1. SrCu₂Sn₂ [C2/m, No. 12]: r2SCAN+SOC cell volume per atom 22.3 Å³ per atom